DFT results

PBE+U gives Y₃CoO₆ in #36 a ΔEf of -3.33 eV per atom. PBE+D3(BJ) gives SnReS₂Se₂ in #156 a ΔEf of -0.16 eV per atom. r²SCAN predicts that BaCaTiZrO₆ in #216 has a ΔEf of -3.48 eV per atom. rev-vdW-DF2 gives TiMo₃S₇Se in #156 (remark: doubtful: it includes the strain energy of another functional's geometry) a ΔEf of -1.05 eV per atom. GGA-PBEsol gives TiRuNi₂Si₈ in #10 a ΔEf of -0.36 eV per atom. GGA-PBEsol gives HfSnO₄ in #18 a ΔEf of -2.69 eV per atom. PW91 gives MnCoNi6 in P4/mmm (remark: doubtful: it includes the strain energy of another functional's geometry) a ΔEf of -0.03 eV per atom. GGA-PBE gives LaRu3SiSb in P-6m2 (remark: doubtful: it includes the strain energy of another functional's geometry) a ΔEf of -0.30 eV per atom.